Computed values

1. amorphous mixed oxide of indium, gallium and zinc in the atomic proportions 3:1:2, O atom (bonded to 3 In and 1 Ga; to 2 In and 1 Zn without the defect; 3.95 Å from the defect) at interstitial H (charge -1; as a hydroxyl; nearest metals In at 2.6 Å, In at 2.7 Å, In at 3.0 Å, In at 3.0 Å and In at 3.1 Å): r2SCAN (remark: not checked against measurements; a learned potential made the glass; the structure isn't a minimum in HSE06; it may ionize in a larger cell; metals trap two of the electrons, and in HSE06 such forms are almost never as stable as charge +1; includes a lasting rearrangement of the glass; without the cell's charged background, about 0.2 eV higher per unit of positive charge; with the core hole its sign may differ) O 1s binding energy shift in the initial-state approximation, relative to the O mean in the pristine film -0.45 eV, initial-state O 1s core-level binding energy shift relative to the same atom in the defect-free structure 0.48 eV
2. amorphous In-Zn oxide (In:Zn = 1:1), O atom (bonded to 3 In and 1 Zn; to 3 In and 2 Zn without the defect; 3.57 Å from the defect) at interstitial H (charge -1; as a hydroxyl; nearest metals Zn at 2.3 Å, In at 2.5 Å, In at 2.6 Å, In at 2.8 Å and In at 2.8 Å): r2SCAN (remark: not checked against measurements; a learned potential made the glass; metals trap two of the electrons, and in HSE06 such forms are almost never as stable as charge +1; includes a lasting rearrangement of the glass; without the cell's charged background, about 0.2 eV higher per unit of positive charge; with the core hole its sign may differ) O 1s binding energy shift in the initial-state approximation, relative to the O mean in the pristine film -0.20 eV, initial-state O 1s core-level binding energy shift relative to the same atom in the defect-free structure -0.25 eV
3. non-crystalline InGaZnO4 formed by cooling at 270 kelvin per picosecond, O atom (bonded to 1 Ga and 3 Zn; 2.53 Å from the defect) at an O vacancy holding two H (charge 0; as two H on metals; the missing O was bonded to 1 In, 1 Ga and 2 Zn; nearest metals Ga at 1.8 Å, Zn at 2.0 Å, In at 2.2 Å, Zn at 2.3 Å and In at 3.6 Å): r2SCAN (remark: not checked against measurements; a learned potential made the glass; with the core hole its sign may differ) O 1s binding energy shift in the initial-state approximation, relative to the O mean in the pristine film 0.16 eV, initial-state O 1s core-level binding energy shift relative to the same atom in the defect-free structure -0.08 eV
4. amorphous mixed oxide of indium, gallium and zinc in the atomic proportions 2:1:3, O atom (bonded to 4 In; 2.52 Å from the defect) at an O vacancy (charge 0; the missing O was bonded to 2 In, 1 Ga and 1 Zn; nearest metals Ga at 1.7 Å, In at 2.1 Å, In at 2.4 Å, Zn at 2.7 Å and Zn at 2.9 Å): r2SCAN (remark: not checked against measurements; a learned potential made the glass; it may ionize in a larger cell; with the core hole its sign may differ) O 1s binding energy shift in the initial-state approximation, relative to the O mean in the pristine film -0.15 eV, initial-state O 1s core-level binding energy shift relative to the same atom in the defect-free structure 0.33 eV
5. amorphous mixed oxide of indium, gallium and zinc in the atomic proportions 5:1:3, O atom (bonded to 1 In and 2 Zn; to 2 In and 2 Zn without the defect; 2.81 Å from the defect) at interstitial H (charge -1; as a hydroxyl; nearest metals Zn at 2.4 Å, Zn at 2.5 Å, In at 2.5 Å, In at 2.9 Å and In at 3.3 Å): r2SCAN (remark: not checked against measurements; a learned potential made the glass; it may ionize in a larger cell; metals trap two of the electrons, and in HSE06 such forms are almost never as stable as charge +1; includes a lasting rearrangement of the glass; without the cell's charged background, about 0.2 eV higher per unit of positive charge; with the core hole its sign may differ) O 1s binding energy shift in the initial-state approximation, relative to the O mean in the pristine film -0.38 eV, initial-state O 1s core-level binding energy shift relative to the same atom in the defect-free structure -0.40 eV
6. amorphous mixed oxide of indium, gallium and zinc in the atomic proportions 1:2:1, O atom (bonded to 1 In, 2 Ga and 1 Zn; 2.91 Å from the defect) at an O vacancy holding one H (charge +1; as H on metal; the missing O was bonded to 3 Ga; nearest metals Ga at 1.7 Å, Ga at 2.7 Å, Zn at 3.2 Å, Ga at 3.3 Å and Zn at 3.5 Å): r2SCAN (remark: not checked against measurements; a learned potential made the glass; without the cell's charged background, about 0.2 eV higher per unit of positive charge; with the core hole its sign may differ) O 1s binding energy shift in the initial-state approximation, relative to the O mean in the pristine film 0.60 eV, initial-state O 1s core-level binding energy shift relative to the same atom in the defect-free structure -0.11 eV
7. amorphous mixed oxide of indium, gallium and zinc in the atomic proportions 2:1:1, O atom (bonded to 1 In, 1 Ga and 2 Zn; to 2 In, 1 Ga and 1 Zn without the defect; 3.21 Å from the defect) at an O vacancy holding one H (charge -1; as H on metal; the missing O was bonded to 1 In, 1 Ga and 1 Zn; nearest metals Zn at 1.9 Å, In at 2.2 Å, Ga at 2.4 Å, Ga at 3.0 Å and Ga at 3.4 Å): r2SCAN (remark: not checked against measurements; a learned potential made the glass; metals trap two of the electrons, and in HSE06 such forms are almost never as stable as charge +1; includes a lasting rearrangement of the glass; without the cell's charged background, about 0.2 eV higher per unit of positive charge; with the core hole its sign may differ) O 1s binding energy shift in the initial-state approximation, relative to the O mean in the pristine film -0.19 eV, initial-state O 1s core-level binding energy shift relative to the same atom in the defect-free structure -0.40 eV
8. amorphous In-Ga-O with In:Ga = 1:5, O atom (bonded to 3 Ga; 3.55 Å from the defect) at interstitial H (charge +1; as a hydroxyl; nearest metals Ga at 2.4 Å, Ga at 2.5 Å, In at 2.7 Å, Ga at 2.8 Å and Ga at 3.0 Å): r2SCAN (remark: not checked against measurements; a learned potential made the glass; without the cell's charged background, about 0.2 eV higher per unit of positive charge; with the core hole its sign may differ) O 1s binding energy shift in the initial-state approximation, relative to the O mean in the pristine film -0.22 eV, initial-state O 1s core-level binding energy shift relative to the same atom in the defect-free structure 0.37 eV
9. amorphous In-Zn-O with In:Zn = 5:1, O atom (bonded to 4 In; 3.65 Å from the defect) at an O vacancy (charge +2; the missing O was bonded to 3 In; nearest metals In at 2.0 Å, In at 2.3 Å, In at 2.7 Å, In at 3.2 Å and In at 3.3 Å): r2SCAN (remark: not checked against measurements; a learned potential made the glass; without the cell's charged background, about 0.2 eV higher per unit of positive charge; with the core hole its sign may differ) O 1s binding energy shift in the initial-state approximation, relative to the O mean in the pristine film 0.06 eV, initial-state O 1s core-level binding energy shift relative to the same atom in the defect-free structure 0.00 eV
10. amorphous mixed oxide of indium, gallium and zinc in the atomic proportions 10:1:1, O atom (of a hydroxyl; neighbours In at 2.17 Å (which has 5 O), In at 2.20 Å (6 O), In at 2.31 Å (6 O); H at 0.971 Å; 0.97 Å from the defect) at interstitial H (charge -1; as a hydroxyl; nearest metals In at 2.5 Å, In at 2.6 Å, In at 2.8 Å, In at 2.8 Å and Zn at 3.4 Å): r2SCAN (remark: not checked against measurements; a learned potential made the glass; it may ionize in a larger cell; metals trap two of the electrons, and in HSE06 such forms are almost never as stable as charge +1; without the cell's charged background, about 0.2 eV higher per unit of positive charge; with the core hole its sign may differ) O 1s binding energy shift in the initial-state approximation, relative to the O mean in the pristine film 1.17 eV, initial-state O 1s core-level binding energy shift relative to the same atom in the defect-free structure 1.02 eV
11. amorphous In2O3, O atom (bonded to 3 In; 3.36 Å from the defect) at an O vacancy (charge 0; the missing O was bonded to 3 In; nearest metals In at 1.8 Å, In at 1.8 Å, In at 2.5 Å, In at 3.4 Å and In at 3.7 Å): r2SCAN (remark: not checked against measurements; a learned potential made the glass; with the core hole its sign may differ) O 1s binding energy shift in the initial-state approximation, relative to the O mean in the pristine film -0.26 eV, initial-state O 1s core-level binding energy shift relative to the same atom in the defect-free structure 0.01 eV
12. amorphous In-Zn-O with In:Zn = 1:5, O atom (bonded to 4 Zn; 2.85 Å from the defect) at an O vacancy holding two H (charge 0; as two H on metals; the missing O was bonded to 1 In and 3 Zn; nearest metals Zn at 2.0 Å, Zn at 2.1 Å, In at 2.4 Å, Zn at 2.6 Å and Zn at 2.6 Å): r2SCAN (remark: not checked against measurements; a learned potential made the glass; with the core hole its sign may differ) O 1s binding energy shift in the initial-state approximation, relative to the O mean in the pristine film 0.29 eV, initial-state O 1s core-level binding energy shift relative to the same atom in the defect-free structure -0.09 eV
13. amorphous In-Ga-O with In:Ga = 3:1, O atom (bonded to 3 In and 1 Ga; 2.62 Å from the defect) at an O vacancy (charge 0; the missing O was bonded to 1 In and 2 Ga; nearest metals Ga at 2.0 Å, In at 2.0 Å, Ga at 2.7 Å, Ga at 3.2 Å and In at 3.5 Å): r2SCAN (remark: not checked against measurements; a learned potential made the glass; with the core hole its sign may differ) O 1s binding energy shift in the initial-state approximation, relative to the O mean in the pristine film 0.14 eV, initial-state O 1s core-level binding energy shift relative to the same atom in the defect-free structure -0.05 eV
14. amorphous mixed oxide of indium, gallium and zinc in the atomic proportions 4:2:3, O atom (bonded to 3 In; 3.61 Å from the defect) at an O vacancy (charge 0; the missing O was bonded to 3 In and 1 Zn; nearest metals In at 1.7 Å, In at 2.1 Å, Zn at 2.4 Å, In at 2.7 Å and Zn at 3.1 Å): r2SCAN (remark: not checked against measurements; a learned potential made the glass; it may ionize in a larger cell; with the core hole its sign may differ) O 1s binding energy shift in the initial-state approximation, relative to the O mean in the pristine film -0.34 eV, initial-state O 1s core-level binding energy shift relative to the same atom in the defect-free structure -0.18 eV
15. amorphous Ga2O3, O atom (neighbours Ga at 1.86 Å (which has 5 O), Ga at 1.90 Å (5 O), Ga at 1.91 Å (4 O)), defect-free, quenched sample 1: r2SCAN (remark: not checked against measurements; a learned potential made the glass) O 1s binding energy shift in the initial-state approximation, relative to the O mean in the pristine film -0.07 eV
16. amorphous In-Ga-O with In:Ga = 1:1, O atom (bonded to 4 In; 3.24 Å from the defect) at an O vacancy holding one H (charge -1; as H on metal; the missing O was bonded to 3 In; nearest metals In at 1.6 Å, In at 2.1 Å, Ga at 3.1 Å, In at 3.5 Å and In at 3.6 Å): r2SCAN (remark: not checked against measurements; a learned potential made the glass; it may ionize in a larger cell; metals trap two of the electrons, and in HSE06 such forms are almost never as stable as charge +1; without the cell's charged background, about 0.2 eV higher per unit of positive charge; with the core hole its sign may differ) O 1s binding energy shift in the initial-state approximation, relative to the O mean in the pristine film -0.24 eV, initial-state O 1s core-level binding energy shift relative to the same atom in the defect-free structure -0.30 eV
17. amorphous In-Zn oxide (In:Zn = 1:3), O atom (bonded to 1 In and 3 Zn; 3.94 Å from the defect) at interstitial H (charge +1; as a hydroxyl; nearest metals Zn at 2.3 Å, Zn at 2.4 Å, Zn at 2.4 Å, Zn at 2.6 Å and Zn at 2.6 Å): r2SCAN (remark: not checked against measurements; a learned potential made the glass; without the cell's charged background, about 0.2 eV higher per unit of positive charge; with the core hole its sign may differ) O 1s binding energy shift in the initial-state approximation, relative to the O mean in the pristine film 0.33 eV, initial-state O 1s core-level binding energy shift relative to the same atom in the defect-free structure 0.40 eV
18. amorphous mixed oxide of indium, gallium and zinc in the atomic proportions 3:2:1, O atom (bonded to 2 In, 1 Ga and 1 Zn; to 1 In, 1 Ga and 1 Zn without the defect; 3.07 Å from the defect) at interstitial H (charge -1; as a hydroxyl; nearest metals Zn at 2.6 Å, Ga at 2.6 Å, In at 2.8 Å, Ga at 2.9 Å and Zn at 3.3 Å): r2SCAN (remark: not checked against measurements; a learned potential made the glass; metals trap two of the electrons, and in HSE06 such forms are almost never as stable as charge +1; includes a lasting rearrangement of the glass; without the cell's charged background, about 0.2 eV higher per unit of positive charge; with the core hole its sign may differ) O 1s binding energy shift in the initial-state approximation, relative to the O mean in the pristine film -0.06 eV, initial-state O 1s core-level binding energy shift relative to the same atom in the defect-free structure 0.06 eV
19. amorphous In-Ga-Zn oxide (In:Ga:Zn = 1:3:2), O atom (bonded to 1 In, 1 Ga and 1 Zn; 2.73 Å from the defect) at interstitial H (charge -1; as a hydroxyl; nearest metals Ga at 2.3 Å, Zn at 2.6 Å, Ga at 2.7 Å, Zn at 2.9 Å and Zn at 3.3 Å): r2SCAN (remark: not checked against measurements; a learned potential made the glass; metals trap two of the electrons, and in HSE06 such forms are almost never as stable as charge +1; without the cell's charged background, about 0.2 eV higher per unit of positive charge; with the core hole its sign may differ) O 1s binding energy shift in the initial-state approximation, relative to the O mean in the pristine film -0.15 eV, initial-state O 1s core-level binding energy shift relative to the same atom in the defect-free structure 0.12 eV
20. amorphous mixed oxide of indium, gallium and zinc in the atomic proportions 3:1:1, O atom (bonded to 3 In and 1 Zn; 3.19 Å from the defect) at interstitial H (charge +1; as a hydroxyl; nearest metals In at 2.4 Å, In at 2.8 Å, Zn at 2.8 Å, In at 2.8 Å and In at 2.9 Å): r2SCAN (remark: not checked against measurements; a learned potential made the glass; without the cell's charged background, about 0.2 eV higher per unit of positive charge; with the core hole its sign may differ) O 1s binding energy shift in the initial-state approximation, relative to the O mean in the pristine film 0.21 eV, initial-state O 1s core-level binding energy shift relative to the same atom in the defect-free structure 0.08 eV
21. amorphous mixed oxide of indium, gallium and zinc in the atomic proportions 2:1:2, O atom (bonded to 1 Ga and 3 Zn; 3.23 Å from the defect) at an O vacancy holding one H (charge +1; as H on metal; the missing O was bonded to 1 In, 1 Ga and 1 Zn; nearest metals Ga at 1.8 Å, Zn at 1.9 Å, In at 2.2 Å, In at 3.5 Å and Ga at 3.5 Å): r2SCAN (remark: not checked against measurements; a learned potential made the glass; without the cell's charged background, about 0.2 eV higher per unit of positive charge; with the core hole its sign may differ) O 1s binding energy shift in the initial-state approximation, relative to the O mean in the pristine film 0.18 eV, initial-state O 1s core-level binding energy shift relative to the same atom in the defect-free structure 0.12 eV
22. amorphous In-Ga oxide (In:Ga = 2:1), O atom (bonded to 2 In and 2 Ga; 3.28 Å from the defect) at interstitial H (charge +1; as a hydroxyl; nearest metals Ga at 2.3 Å, Ga at 2.5 Å, In at 2.7 Å, In at 3.1 Å and In at 3.3 Å): r2SCAN (remark: not checked against measurements; a learned potential made the glass; includes a lasting rearrangement of the glass; without the cell's charged background, about 0.2 eV higher per unit of positive charge; with the core hole its sign may differ) O 1s binding energy shift in the initial-state approximation, relative to the O mean in the pristine film 0.73 eV, initial-state O 1s core-level binding energy shift relative to the same atom in the defect-free structure -0.15 eV
23. amorphous mixed oxide of indium, gallium and zinc in the atomic proportions 1:1:4, O atom (bonded to 1 In and 3 Zn; 3.12 Å from the defect) at an O vacancy (charge 0; the missing O was bonded to 4 Zn; nearest metals Zn at 1.5 Å, Zn at 1.8 Å, Zn at 1.9 Å, Zn at 2.8 Å and Zn at 3.3 Å): r2SCAN (remark: not checked against measurements; a learned potential made the glass; with the core hole its sign may differ) O 1s binding energy shift in the initial-state approximation, relative to the O mean in the pristine film -0.19 eV, initial-state O 1s core-level binding energy shift relative to the same atom in the defect-free structure 0.10 eV
24. amorphous mixed oxide of indium, gallium and zinc in the atomic proportions 1:4:1, O atom (bonded to 2 In, 1 Ga and 1 Zn; 3.46 Å from the defect) at an O vacancy (charge +2; the missing O was bonded to 1 In and 2 Ga; nearest metals In at 2.2 Å, Ga at 2.7 Å, Ga at 2.8 Å, In at 3.3 Å and Ga at 3.5 Å): r2SCAN (remark: not checked against measurements; a learned potential made the glass; without the cell's charged background, about 0.2 eV higher per unit of positive charge; with the core hole its sign may differ) O 1s binding energy shift in the initial-state approximation, relative to the O mean in the pristine film 0.38 eV, initial-state O 1s core-level binding energy shift relative to the same atom in the defect-free structure 0.15 eV
25. amorphous mixed oxide of indium, gallium and zinc in the atomic proportions 1:1:2, O atom (bonded to 1 In and 3 Zn; 3.24 Å from the defect) at an O vacancy (charge +2; the missing O was bonded to 1 Ga and 2 Zn; nearest metals Zn at 2.4 Å, Zn at 2.5 Å, Ga at 3.0 Å, Zn at 3.6 Å and Zn at 3.6 Å): r2SCAN (remark: not checked against measurements; a learned potential made the glass; without the cell's charged background, about 0.2 eV higher per unit of positive charge; with the core hole its sign may differ) O 1s binding energy shift in the initial-state approximation, relative to the O mean in the pristine film 0.25 eV, initial-state O 1s core-level binding energy shift relative to the same atom in the defect-free structure 0.37 eV
26. amorphous mixed oxide of indium, gallium and zinc in the atomic proportions 4:1:1, O atom (bonded to 4 In; 2.58 Å from the defect) at interstitial H (charge -1; as H on metal; nearest metals In at 1.9 Å, In at 2.0 Å, Ga at 2.8 Å, In at 3.0 Å and In at 3.1 Å): r2SCAN (remark: not checked against measurements; a learned potential made the glass; usually not the lowest form at this charge; without the cell's charged background, about 0.2 eV higher per unit of positive charge; with the core hole its sign may differ) O 1s binding energy shift in the initial-state approximation, relative to the O mean in the pristine film 0.44 eV, initial-state O 1s core-level binding energy shift relative to the same atom in the defect-free structure -0.24 eV
27. amorphous mixed oxide of indium, gallium and zinc in the atomic proportions 2:3:1, O atom (bonded to 1 In, 2 Ga and 1 Zn; 3.45 Å from the defect) at interstitial H (charge -1; as H on metal; nearest metals Ga at 1.6 Å, In at 2.2 Å, Ga at 3.0 Å, Zn at 3.0 Å and Ga at 3.3 Å): r2SCAN (remark: not checked against measurements; a learned potential made the glass; usually not the lowest form at this charge; includes a lasting rearrangement of the glass; without the cell's charged background, about 0.2 eV higher per unit of positive charge; with the core hole its sign may differ) O 1s binding energy shift in the initial-state approximation, relative to the O mean in the pristine film 0.04 eV, initial-state O 1s core-level binding energy shift relative to the same atom in the defect-free structure -0.02 eV